Calculations on Nb₃Zr (space group #65) (-1.2% biaxial strain in the (001) plane) with ADP (force field) (remark: doubtful: it relaxed to a cell whose proportions differ from the given one's by over 8%) yield an E(ε) − E(0) of 3.607 meV per atom and a mean in-plane stress σ∥ (positive = tensile) of -2.525 GPa.